DFT results

formula	space group	method	remark	result
hexagonal CsNaPdSi₂	P6̄m2, #187	DFT (PBEsol)	-	theoretical density 2.964 g/cm3; ⟨d_NN⟩ 2.619 Å; a 5.545 Å; unit-cell parameter c 6.701 Å; average Na-site bond length (6 nearest neighbors) 3.372 Å
orthorhombic CaCrF₅	Immm, #71	DFT (PBEsol)	doubtful: it relaxed to a cell whose proportions differ from the given one's by over 8%	magnetic moment per atom 0.00 Bohr magnetons per atom